{"compound": "PH3 adsorbed on Si(111), with one CH3 on each top Si atom", "system": "coverage 0.87 per nm², intact", "method": "r2SCAN+rVV10", "shortest nonbonded distance from adsorbate P to surface H [Å]": 2.94, "largest change in P-H bond length on adsorption [Å]": 0.001}
{"compound": "cleavage of the Si–O bond by aqueous F⁻ in the Si(OH)3-OSiH3 cluster model of SiO2", "system": "explicit solvation by 6 further H2O, 1 mol dm⁻³ etchant, by an associative mechanism", "method": "ωB97M-V/SMD//B3LYP-D4", "remark": "this method missed its lab check", "gas-phase electronic part of the Gibbs energy barrier at 25 °C [kJ/mol]": -76.0, "continuum solvation part of the Gibbs energy barrier at 25 °C [kJ/mol]": 57.4, "zero-point part of the Gibbs energy barrier at 25 °C [kJ/mol]": 15.0, "thermal enthalpy part of the Gibbs energy barrier at 25 °C [kJ/mol]": -4.6, "entropic (-TΔS) part of the Gibbs energy barrier at 25 °C [kJ/mol]": 65.1}